First-principles data

vdW-DF-cx run on Sr4Ca3, (110) film, about 10 Å thick ({110} on the underlying cubic axes), with Ba for the outermost Ca finished: work function = 0.9 eV
HSE06 run on NSnTi2 (R3m, no. 160), (11-20)-oriented surface, 4.6 Å thick layer finished: density of states within about 0.2 eV of the Fermi level = 0.444 states/eV per atom
SevenNet-l3i5 (machine-learned potential) run on B2PSb (R3m), neutral F interstitial, 32-atom cell, from the pure elements finished: formation energy = -0.8 eV
optPBE-vdW run on Ca6Pt5Au (Immm), (001) surface, 22.0 Å film (remark: doubtful: it includes the strain energy of another functional's geometry) finished: surface energy = 0.9 J/m2
PBEsol run on VCrMnGe (F-43m), (110) surface, 8.1 Å film (remark: doubtful) finished: magnetic moment = 0.6 μB/atom
PBEsol run on C6CoCs2LiN6 (Fm-3m, no. 225), neutral N vacancy (V_{N}), 32-atom host supercell finished: calculated widest gap near the Fermi level = 1.748 eV, calculated gap between filled and empty levels = 0.161 eV
r2SCAN run on MgZrNi2 (Amm2), (010) surface, 5.0 Å film finished: mean distance to the nearest neighbour = 2.490 Å, distance between the film's outermost nuclei = 3.556 Å, shortest distance between two atoms = 2.374 Å
optB86b-vdW run on Mo2NbW (Immm, no. 71), (100)-oriented surface, 9.5 Å thick layer (remark: doubtful: it includes the strain energy of another functional's geometry) finished: surface energy = 3.8 J/m2